DFT results

antiperovskite InCo3N was studied in DFT (PBEsol), where its mean atomic volume equals 10.9 Å3/atom.
A substitutional germanium impurity at the arsenic site (site 1 of 2) in Ca8As5P in I-4 (1 in 10) was studied in r2SCAN+SOC (remark: doubtful: it includes the strain energy of another functional's geometry), where its energy of substitution equals 1.67 eV.
A substitutional potassium impurity at the molybdenum site in powellite (CaMoO4) (1 in 8) was studied in HSE06 hybrid DFT, where its computed gap between the highest occupied and lowest unoccupied levels equals 0.000 eV, its M_tot per cell equals 3 μB and its max. atomic spin moment m_s equals 0.430 μB.
Within DFT (PBEsol), C substituting for P in Ga2AlN2P in P63mc (1 in 6) is found to have a D(E) averaged from about 0.4 eV below to about 0.4 eV above E_F of 0.061 states/eV per atom.
Within r2SCAN+D3(BJ), a sheet of ZrVSnSe6 in Cm (1 layer) is found to have a magnetic moment per atom of 0.13 μB/atom.
Within r2SCAN meta-GGA, the (100) surface of Ca2Pt2In in C2/c (4.8 Å film) is found to have a D(E) averaged from about 0.2 eV below to about 0.2 eV above E_F of 0.507 states/eV per atom.
Pb substituting for Ag in PtAg in Pmmn (1 in 16) was studied in DFT (PBEsol), where its energy of substitution equals 0.27 eV.
KPbF2Br in Cmcm was studied in PET-MAD-S 1.6 (machine-learned potential), where its ΔH_f equals -2.41 eV atom⁻¹.
A substitutional arsenic impurity at the tellurium site (next to 2 Pb and 4 Sn) in PbSn3Te4 (lead tin telluride) in Cmmm (1 in 16) was studied in HSE06 hybrid DFT, where its computed gap between the highest occupied and lowest unoccupied levels equals 0.000 eV.
K4NaAt5 in R-3m was studied in mBEEF (remark: doubtful: it includes the strain energy of another functional's geometry), where its ΔH_f equals -1.67 eV atom⁻¹.
The (100) face of NbMn4P2 (niobium manganese phosphide) in P4_2/mnm (13.4 Å film) was studied in DFT (PBEsol) (remark: doubtful), where its surface formation energy equals 2.63 J m⁻².
Within r2SCAN meta-GGA, the In-Ga-Bi compound In6Ga2Bi in C2/m (remark: doubtful) is found to have a D(E) averaged from about 0.2 eV below to about 0.2 eV above E_F of 0.414 states/eV per atom.
The (110) surface of TiRh2Al3 in P4/mmm (6.2 Å film) was studied in DFT (PBEsol), where its workfunction equals 4.54 eV.
Within DFT (PBEsol), a substitutional chromium impurity at the molybdenum site (site 2 of 2) in HfNb3Mo2N6 (hafnium niobium molybdenum nitride) in P3m1 (1 in 8) is found to have a cell parameter a of 2.961 Å, a unit-cell parameter c of 16.39 Å, a mean dopant-site bond length (CN = 6) of 2.208 Å and a relative change in mean atomic volume of -0.181 %.
A neutral germanium vacancy in GeSiN2O in Pmm2 (40-atom cell) was studied in TASK, where its M_tot per cell equals 3.99 μB and its max. atomic spin moment m_s equals 0.759 μB.
EuPdP (europium palladium phosphide) in P6_3/mmc was studied in DFT (PBEsol), where its magnetic moment per atom equals 2.18 μB/atom.